Calculated properties

F-terminated Si(100)-(2×1) (one F per dimer atom), etch step (*Ge)(*Si)(*SiF)SiF + F2(g) → (*Ge)(*SiF)SiF2 + *SiF (F2 breaking the Si-Si back bond; Ge in place of one of the site's Si neighbours), cell area 1.18 nm² by r2SCAN+rVV10 -> zero-point correction to the reaction energy (from the separated reactants to the product) 0.08 eV